Simulation summary

Crystal; Symmetry; System; Method; Remark; Result
formation of cyclo[C(CHCH2)CHCHCHCHCH]* and H* from cyclo[C(CHCH3)CHCHCHCHCH]* on the Mo(321) facet; -; -; optB88-vdW//rev-vdW-DF2; the same calculation in rev-vdW-DF2 missed its lab check; forward activation barrier from the adsorbed reactant 0.42 eV
nitrogen–oxygen-vacancy complex in the vicinity of the Si(001)–HfO2 interface; -; 0.3 Å into the amorphous HfO2 from interface 1, the upper (001) face of Si against HfO2; TASK; "one site in one model; includes a wider rearrangement of the stack; the same calculation in HSE06 missed its lab check"; (+1/-1) charge transition level above the Si VBM 0.33 eV
orthorhombic perovskite calcium hafnate; -; -; HSE06 on r2SCAN+rVV10 geometries; -; computed energy gap 6.17 eV
nitrided SiO2 on Si(110); -; "Si atom (bonded to 2 O at 1.60 to 1.61 Å and 2 N at 1.69 to 1.73 Å; 0.8 Å into the amorphous SiO2 from the interface) in a stack"; PBEsol ΔSCF on HSE06 geometries; "atoms' shifts narrowly missed their lab check; one small model of the interface; the frozen core made Si's shifts 12% too large in test molecules; includes this model's interface dipole"; "Si 2p XPS peak shift towards higher binding energy from the average position inside the elemental silicon 2.23 eV; initial-state ΔBE(Si 2p) vs. mean line in the Si interior 0.71 eV; Si 2p final-state shift vs. the mean BE inside the Si layer 1.52 eV"
intermediate in the aqueous cleavage of the Si-N bond of Si(OH)3-N(SiH3)2 (a cluster model of silicon nitride) by H3PO4; -; "3 further explicit waters, etchant at 1 mol/L, associative path; at this point: adduct"; ωB97M-V/SMD//B3LYP-D4; -; "Si–N(leaving group) Wiberg bond index 0.34; IAO charge on the central Si atom 1.86 e; intrinsic atomic orbital (IAO) charge of the departing nitrogen -1.11 e"
gaseous RhCl2; -; -; r2SCAN-D4//ωB97X-D3(BJ); the doublet is spin-contaminated, so the true gap may be twice this; energy of the doublet relative to the quartet 32.6 kJ/mol
MoCo2B4; #71; r2SCAN-relaxed structure, a < b < c; r2SCAN + Boltzmann transport with a constant mean free path; not checked against measurements; "Δρ_⊥/ρ_0 (orbital, averaged over three axes, Bλ = 100 T·nm) 0.81 %; Δρ_⊥/ρ_0 (orbital, averaged over three axes, Bλ = 1000 T·nm) 25 %; longitudinal Lorentz-force magnetoresistance Δρ/ρ_0 (three-axis mean, B × mean free path = 100 T nm) 0.33 %; longitudinal Lorentz-force magnetoresistance Δρ/ρ_0 (three-axis mean, B × mean free path = 1000 T nm) 11 %"
isolated slab with 8 metal-atom layers built from bulk ferroelectric Pca21 ZrO2 in the (101) orientation; -; P ∥ c, 1 H2O(ads) per face, 37 Å² cell; PBEsol on r2SCAN+rVV10 geometries; "not checked against measurements; it may have no barrier to the lower form; sensitive to the arrangement of H; only metastable"; vacuum level difference between the polar faces (positive minus negative) -1.86 eV
Mn-doped orthorhombic Pbcn HfO2 with 3.12% of cation sites doped and charge-compensating O vacancies on 1.56% of O sites; -; cell and ions relaxed to zero stress, single Hf31MnO63 SQS cell; r2SCAN+rVV10; not checked against measurements; "smallest of the three pseudocubic lattice parameters 4.908 Å; intermediate pseudocubic lattice constant 5.205 Å; longest edge of the pseudocubic cell 5.697 Å"
ligand exchange between [MoO3(OH)]⁻ and H4SiO4 yielding [MoO3(H3SiO4)]⁻ and H2O in aqueous solution; -; ligand, in any protonation state: silicate; ωB97M-V/SMD//B3LYP-D4 with 12 explicit outer waters; not checked against measurements, and ωB97M-V/SMD's mean absolute error on binding constants is 1.8 log units; "decimal logarithm of the equilibrium constant K at 25 °C 1.2; standard Gibbs energy of reaction (Δ_rG°) at 25 °C -6.8 kJ/mol"
4H-SiC; P63mc; interstitial H next to interstitial H, 4H polytype, charge -1, spin 1/2, about C1 symmetry, nucleus: Si with 4 C at 1.89 to 1.90 Å and 1 H at 1.95 Å, 1.95 Å from the atom with the most spin; HSE06; "this charge is never the stable one; the isotropic part lacks core polarization"; "smallest-magnitude principal value of the ²⁹Si hyperfine tensor -28.7 MHz; ²⁹Si hyperfine parameter A_2 (principal values ordered by magnitude) -30.0 MHz; ²⁹Si A-tensor eigenvalue of greatest magnitude -30.5 MHz"
wurtzite AlN with Lu on 25% of the cation sites; -; stress-free, one quasi-random Al36Lu12N48 cell, uniform polarization reversal through the layered hexagonal structure; r2SCAN+rVV10; -; "average relative displacement of anions and cations on polarization reversal 1.119 Å; anion effective charge Z_eff averaged over its displacement -3.00 e"
hcp Ru (10-11)[1-210] symmetric tilt grain boundary containing Sc; -; area per solute atom of 0.66 nm²; r2SCAN; this method missed its lab check; solute binding energy at the most stable site relative to a substitutional site in bulk Ru, negative if bound -0.47 eV
amorphous Si3N4 surface with 4.3 NH2 nm⁻² and 4.3 NH nm⁻²; -; reaction NH2* + PhSH → SPh* + NH3 (PhSH = benzenethiol), 1.16 nm² periodic slab model; HSE06-D3(BJ)//r2SCAN+rVV10; "r2SCAN+rVV10 missed its lab check on barriers; a lower path may exist; its edge-sharing tetrahedra may be unusually reactive; one patch of a glass that a learned potential made; the slab has a lower form"; "activation energy from the adsorbed state 0.98 eV; transition-state energy relative to the separated reactants 0.01 eV"
fluorosilicate glass (SiOF) with 7 atomic percent fluorine (model composition Si36F8O68); -; one Kr atom, site of lowest insertion energy in one supercell, nearest atom of the unperturbed glass 3.35 Å from its center, tightest contact Kr–F 3.39 Å, thermal motion neglected; r2SCAN+rVV10; the glass is a bond-switching model; "net charge on the Kr atom by Bader partitioning 0.01 e; largest single-atom displacement of the glass network 0.12 Å; energy cost of deforming the glass 0.01 eV"
nickel monoaluminide; #221; platinum substituting for nickel; RPBE; not checked against measurements; "E_f − E_f,min for Pt sites, Ni-rich limit bounded by zero native defect formation energy 0.00 eV; E_f − E_f,min for Pt sites, Al-rich limit bounded by zero native defect formation energy 0.00 eV; E_f − E_f,min for Pt sites at mid-range chemical potentials 0.00 eV"
Al substituting for Ti at the coincidence interface of C54 TiSi2(001) with Ru(0001); -; substituting on the most open Ti site, one solute atom per 0.79 nm², matched at 1:3 surface cells, rotated by 29.9°, Ru strained by 2% and 1.4%, with a the shortest axis and c the longest; r2SCAN; "not checked against measurements; an idealized interface, with no sites tried inside the Ru"; segregation energy from substitutional solution in the TiSi2 bulk (negative when the solute is bound) -0.37 eV
CN on S's site in free-standing monolayer 2H-MoS2; -; -; r2SCAN+rVV10 + SOC; such values missed their lab check; "ε(+1/0) − E_v 0.60 eV; E_c − ε(+1/0) 1.13 eV; charge-state transition energy E(+1/0) on the absolute vacuum scale -5.53 eV; ε(0/−1) − E_v 1.55 eV; E_c − ε(0/−1) 0.18 eV; charge-state transition energy E(0/-1) on the absolute vacuum scale -4.58 eV"
aluminum; #225; Pt replacing Al at the coherent twin interface with (111) twin plane; r2SCAN (VASP); -; "Q_Bader(Pt), site nearest the fault plane -3.3 e; closest platinum–aluminum contact at the position nearest the plane of the fault 2.785 Å; off-site shift Δr(Pt) at the site closest to the fault 0.00 Å; Bader charge on Pt in the bulk-like region far from the fault -3.3 e; minimum Pt–Al distance far from the fault plane 2.781 Å; off-site shift Δr(Pt) at a site remote from the fault 0.00 Å"
pseudomorphic Re on Mo(100); -; -; r2SCAN+rVV10; "this method missed its lab check on wetting; the slab's magnetism may be an artefact"; "energy per atom to add ML 1, referenced to strain-free bulk metal (negative if wetting) 0.10 eV; energy change per atom on transferring metal from its unstrained bulk to monolayer 2 0.20 eV; energy change per atom on transferring metal from its unstrained bulk to monolayer 3 0.29 eV; Δγ for the first monolayer, bulk-metal reference 0.16 J m⁻²; E_b per atom at 1 ML vs. free atoms (positive = bound) 7.86 eV; ΔE_bury per atom (first ML beneath one substrate layer) -0.14 eV"
gas-phase reaction AlHF2 → AlF + HF; -; -; RPBE//PBE0-D3(BJ); the same calculation in ωB97M-V missed its lab check; ΔH_rxn at 298 K 209.9 kJ/mol
interstitial boron just below the Ni/Si-terminated (111) surface of NiSi; -; axes b < a < c, 1.3 B atoms/nm², most stable site up to 2.15 Å deep; r2SCAN+rVV10 on rescaled rev-vdW-DF2 geometries; the same calculation in rev-vdW-DF2 missed its lab check on pure metals; "absorption energy of B relative to BH3(g) − 3/2 H2(g) (negative = exothermic) -0.06 eV; relative energy vs. surface B 1.03 eV"
asymmetric Σ3 (771)/(113) tilt boundary about [1-10] in face-centred cubic silver; -; -; RPBE; "the same calculation in r2SCAN missed its lab check; sensitive to the k-points"; grain boundary formation energy 0.193 J m⁻²
IGZO; #10; missing gallium atom, cation-ordered structure, total magnetic moment 1 μB for q = 0 and 0 μB for q = -1; DD-r2SCAN; "one charge is never the lowest (negative U); the same atoms are lower as another defect"; "configuration coordinate displacement ΔQ for the 0/-1 transition 3.94 amu^½ Å; maximum atomic displacement between charge states 0 and -1 0.33 Å"
SiF2N(CH3)2 adsorbed at the (011) face of PtSi with Si termination (axis convention b < a < c); -; -; optB88-vdW//rev-vdW-DF2; the same calculation in rev-vdW-DF2 missed its lab check; E_f vs. CH4(g), NH3(g), SiH4(g), HF(g) and H2(g) -2.91 eV
the Σ9 (771)/(-5-57)[1-10] asymmetric tilt grain boundary in rock-salt TiN; -; -; r2SCAN; "not checked against measurements; a lower structure may exist"; "GBE 2.684 J m⁻²; interfacial excess volume per unit area 0.85 Å"
otherwise H-covered Si(001)-2×1; -; "band of the Ge-H stretch of GeH bonded to two Si (one mode per cell) at the reacting site after the step Cl* + H* → HCl(g) (with both atoms from the first of two neighbouring top atoms that aren't dimerised (SiH-Cl and GeH-H); each site atom also has an outer H), 2.4 nm² cell"; rev-vdW-DF2; the product may have lower forms; bond length averaged over the stretching bonds 1.557 Å
F-terminated α-Al2O3(0001) (15.3 F/nm²); -; "ligand transfer F* + BCl3 → Cl* + BFCl2, which hands Cl to a top Al atom (originally bonded to 3 O and 3 F; already with 2 Cl in place of as many F), in-plane supercell area: 1.37 nm2"; HSE06-D3(BJ)//r2SCAN+rVV10; "not checked against measurements; a state may be metastable"; energy change of reaction at infinite separation of reactants and products, using the lowest-energy form of the surface found 0.66 eV
one Re atom on free-standing monolayer 1H-WS2 with one S vacancy in the upper face; -; -; r2SCAN+rVV10; "this method missed its lab check; a second code binds it more weakly"; "−ΔE_ads at the most stable site, relative to the free atom 4.67 eV; penetration transition-state energy vs. free atom -0.35 eV"
copper; #225; freestanding 0.61-nm-diameter nanowire oriented along the [100] direction, 9-atom repeat unit; PBEsol on rescaled r2SCAN geometries; this method missed its lab check on elements' work functions; work function Φ 4.38 eV
gas-phase dissociative ionization e⁻ + InMe3(NCMe) → InMe3 + MeCN⁺ + 2 e⁻; -; NCMe: acetonitrile; PBE0-D3(BJ)//ωB97X-D3(BJ); not checked against measurements; thermochemical threshold E_th(0 K) 12.22 eV
CH3C on Al-terminated RuAl(100); -; -; rev-vdW-DF2; this method missed its lab check; formation energy ΔE_f with respect to gaseous CH4 and H2 2.73 eV